Simulation summary

Task: estimate the DFT-r2SCAN result for K2B12F12·4H2O in #2.
Answer: calculated band gap 3.1 eV

Q: What does DFT-HSE06 give for MnCmGeO5 in #2?
A: The max abs(mCm) within atomic spheres is 6.40 μB and the largest unsigned sphere-projected magnetic moment among manganese sites is 3.30 μB.